## MgO, Re substitutional on Mg (Re$_{\mathrm{Mg}}$), charge +3, spin 1, about D4h symmetry, nucleus: Mg with 6 O at 2.03 to 2.19 Å, 3.06 Å from the atom with the most spin, mean of 8 alike
r²SCAN on HSE06 geometries results
remark: the isotropic part lacks core polarization
isotropic ²⁵Mg hyperfine coupling a: -1.20 MHz
axial ²⁵Mg hyperfine coupling b (A∥ = a + 2b): -0.19 MHz